First-principles data

formula & system & theory & remark & result \\
\hline
W-doped Σ13 (510)[001] symmetric tilt grain boundary of bcc Mo & substituted for Mo, areal solute concentration 3.95 atoms/nm² & r²SCAN & the solute's site lies off the boundary plane & closest W-Mo approach 2.65 Å; closest W-W approach 3.15 Å; Bader charge q$_B$ of the W impurity -0.12 e; change in grain boundary normal expansion with respect to the clean boundary 0.01 Å \\
one W atom on free-standing monolayer 1H-MoS2 with O in place of one S of the upper face & at the transition state for passing through & r2SCAN+rVV10 & - & d$_{min}$(W–Mo) 2.56 Å; E$_{def}$(sheet) 8.96 eV \\